* Nb5TaC6 (C2/m): DFT-r2SCAN modulus of elasticity in shear 217 GPa, tensile modulus 530 GPa
* Mg4Ta6GeC8 (P2/m): DFT-r2SCAN modulus of elasticity in shear 89 GPa, tensile modulus 225 GPa
* Rh7AsP3 (R3m): DFT-r2SCAN modulus of elasticity in shear 76 GPa, tensile modulus 202 GPa
* Co2AgSe4 (Fd-3m): r2SCAN+rVV10 modulus of elasticity in shear 23 GPa, tensile modulus 64 GPa